## orthorhombic LiAg$_{3}$O$_{2}$ (Ibam, No. 72), element: Ag
r2SCAN, harmonic results
root-mean-square displacement of Ag along one axis at 298 K by r2SCAN: 0.1184 Å

## Ag3GeO4 (P-1), element: Ag
r2SCAN, harmonic results
root-mean-square displacement of Ag along one axis at 298 K by r2SCAN: 0.143 Å